β-Si3N4 (space group P63/m), Si on N's site, charge 0, spin 1/2, on the N site with 3 Si at a mean 1.73 Å, about C3h symmetry, nucleus: Si with 3 Si at 2.12 Å, part of the defect and with the most spin / hybrid DFT (HSE06) (remark: this charge is never the stable one; the isotropic part lacks core polarization) / isotropic ²⁹Si hyperfine coupling a: -79.2 MHz / axial ²⁹Si hyperfine coupling b (A∥ = a + 2b): -80.2 MHz
(Ca, Si)-codoped w-AlN with Ca on 16.7% and Si on 16.7% of cation sites, (0001)-oriented film at +2% biaxial strain, single Al32Ca8Si8N48 special quasirandom structure, monodomain / r2SCAN+rVV10 (remark: this method missed its lab check) / piezoelectric constant d33,f of a clamped film (along its normal): 5.56 pm/V